Simulation summary

Formula, Space group, Case, Theory, Remark, Result
C2S2YZr3, P3m1, -, DFT (PBEsol), without LO-TO splitting, ω_max(Γ) 552 cm-1
O3W, P-421m, "Pd-for-W substitution (Pd(W)), substitution level 1/8", DFT (PBEsol), "doubtful: the moment doesn't fit the electron count, so bands are partly filled on this k-mesh", total spin magnetic moment of the cell 0.889 Bohr magnetons; largest local magnetic moment (spin contribution) 0.076 Bohr magnetons
D019 InTi3, P63/mmc, "Sn-for-In substitution (Sn(In)), substitution level 1/6", PBEsol+DMFT, -, largest paramagnetic-state d-shell local moment at long times 0.242 Bohr magnetons; maximum short-time (τ = 0) d-shell moment 1.693 Bohr magnetons
CoS2Te, R-3m, "P-for-S substitution (P(S)), with 7.14% phosphorus", r2SCAN+rVV10, "doubtful: the cells may differ in a second way, such as a distortion that only some of them made, so their differences needn't come from the stated change", "near-Fermi-level density of states (DOS, window half-width ≈ 0.4 eV) 0.303 states/eV per atom"